1. VMo8 (space group I4/mmm): HSE06 hybrid DFT (remark: doubtful: it includes the strain energy of another functional's geometry) energy of formation -0.05 eV per atom
2. orthorhombic BaGe6 (space group No. 63): HSEsol density of states within about 0.4 eV of the Fermi level 0.223 states/eV per atom
3. TlInF6 (space group R-3): r2SCAN meta-GGA energy of formation -2.38 eV per atom
4. tetragonal lithium perrhenate (space group No. 110): r2SCAN meta-GGA elastic constant C33 42.07 GPa, elastic constant C44 15.60 GPa, Poisson's ratio (Hill average) 0.331, longitudinal speed of sound in a polycrystal 3.046 km/s, transverse speed of sound in a polycrystal 1.531 km/s, elastic Debye temperature 208.8 K